formula  case  method  remark  C_Q(¹⁷O) [MHz]
low-density a-InGaZnO₄ (ρ = 5.53 g/cm³)  O atom (bonded to 1 In, 1 Ga and 1 Zn; to 2 In, 1 Ga and 1 Zn without the defect; 1.72 Å from the defect) at an O vacancy (charge +2; the missing O was bonded to 2 Ga and 1 Zn; nearest metals Ga at 1.8 Å, Zn at 2.0 Å, Ga at 2.1 Å, Ga at 3.3 Å and Ga at 3.7 Å)  LAK on r²SCAN geometries  such values missed their lab check; a learned potential made the glass  5.01